DFT results

* vanadium chromium boride VCrB2 (Amm2, no. 38), at 2.5 GPa: r2SCAN lattice constant a 2.918 Å, lattice constant b 2.962 Å, lattice constant c 7.871 Å, density 6.079 g/cm³, mean distance to the nearest neighbour 1.975 Å, shortest distance from V to its first shell of neighbours 2.183 Å
* TaTi3Sb2P2 (P3m1): r2SCAN volume 18.1 Å³/atom
* hafnium platinum sulfide HfPt4S10 (C2/m, no. 12), on the lattice of HfSn4S10: GW (G0W0 from r2SCAN) calculated band gap 1.97 eV
* Al1 As2 In3 Sb2 (C2, no. 5): r2SCAN+SOC formation energy -0.34 eV/atom
* intermetallic Zr3NbZn2 (P4/mmm, no. 123): HSE06 elastic constant C33 123.2 GPa, elastic constant C44 66.36 GPa, Poisson's ratio (Hill average) 0.390, longitudinal speed of sound in a polycrystal 4.441 km/s, transverse speed of sound in a polycrystal 1.887 km/s, elastic Debye temperature 236.9 K
* hafnium titanium boride HfTiB4 (P6/mmm, no. 191): PET-OMAD-S (machine-learned potential) shear modulus (Hill average) 230.5 GPa, Young's modulus (Hill average) 515.5 GPa, elastic constant C11 583.9 GPa, elastic constant C12 45.64 GPa, elastic constant C13 95.11 GPa, elastic constant C33 401.9 GPa
* intermetallic IrRuCuAl (F-43m, no. 216): N12 volume 13.0 Å³/atom
* barium tantalum tin oxide Ba2TaSnO6 (P4/mmm, no. 123): HSE06 lowest optical phonon at the zone centre (negative if imaginary) 71.33 cm⁻¹
* rocksalt GaN: HSE06+BSE refractive index at 589 nm with excitons 2.817; vs measured: GaN (wurtzite, P63mc): refractive index = 2.3 (300 K)
* magnesium rhodium aluminum silicide Mg3RhAl3Si2 (P-62m, no. 189): HSE06 density of states within about 0.2 eV of the Fermi level 0.332 states/eV per atom
* silver indium antimonide Ag6InSb (P-6m2, no. 187): r2SCAN resistivity from phonons at 300 K (in the basal plane) 15.38 μΩ cm, resistivity from phonons at 300 K (along c) 12.53 μΩ cm, electron-phonon coupling constant λ 0.362, electrons' mean free path at 300 K 11.39 nm
* mercury aluminum gallium selenide HgAlGaSe2 (C2/m, no. 12): HSE06 calculated band gap 1.84 eV